Simulation summary

diamond-cubic Ge, substitutional P dopant neighboring a substitutional C dopant, total spin moment of 1 μB in the 0 charge state and 0 μB in the -1 charge state
functional: HSE06 + one-dimensional multiphonon theory
remark: the pair isn't bound at some charges; from an extrapolated curve; such values missed their lab check badly, and real capture can be far faster
σ$_{n}$(T = 300 K) for direct multiphonon capture of an electron at a defect of charge 0: 9e-15 cm²
σ$_{n}$(T = 150 K) for direct multiphonon capture of an electron at a defect of charge 0: 1.2e-14 cm²
σ$_{n}$(T = 450 K) for direct multiphonon capture of an electron at a defect of charge 0: 7.1e-15 cm²
C$_{n}$ (300 K, direct multiphonon capture, defect charge q = 0 before capture): 2.3e-07 cm³/s
activation energy of the electron capture cross-section near 300 K, charge state 0: -0.01 eV

α-quartz SiO$_{2}$(0001) with 9.7 geminal silanols per nm² after substituting Cl for 9.7 OH per nm², one impact of a neutral 25 eV Ar atom, θ = 0°, impact point 0.1 Å from the uppermost Si atom, impact parameter 1.31 Å to an Cl at +1.5 Å and 0.10 Å to an Si at 0 Å relative to the top, T$_{s}$ = 0 K, at the instant of maximum projectile force
functional: r2SCAN+rVV10 on r2SCAN geometries
remark: not checked against measurements; one trajectory, not a mean
potential energy referenced to the undisturbed surface and a distant projectile: 7.55 eV